First-principles data

Calculations on a 4-atom Ti cluster on bare RuAl(110) (lowest flat-lying form) with DFT-PBEsol yield a shortest Ti-Ti distance within the cluster of 3.04 Å, a shortest distance to a surface Ru atom of 2.14 Å, a net Bader charge on the cluster of 2.79 e, a net Hirshfeld spin moment on the cluster of 0.0 μB and an adhesion energy against the free cluster frozen in this shape (positive if bound) of 19.37 eV.